DD-PBE0 on HSE06 geometries predicts that the (Hᵢ + Hᵢ) complex in aluminium nitride (charge -1, spin 1/2, about C3v symmetry, nucleus: Al with 4 N at 1.87 to 1.90 Å and 1 H at 2.00 Å, 2.0 Å from the atom with the most spin, mean of 3 alike) (remark: this charge is never the stable one; the isotropic part lacks core polarization) has an isotropic ²⁷Al HFCC of -9.60 MHz and a ²⁷Al anisotropic hyperfine constant b (A∥ = a + 2b) of 1.09 MHz.
HSE predicts that Cuᵢ in alpha-aluminium oxide (charge +3, spin 1, about S6 symmetry, nucleus: Al with 6 O at 1.80 to 2.11 Å, 2.85 Å from the atom with the most spin, mean of 6 alike) (remark: the isotropic part lacks core polarization) has an isotropic ²⁷Al HFCC of -2.09 MHz and a ²⁷Al anisotropic hyperfine constant b (A∥ = a + 2b) of 0.55 MHz.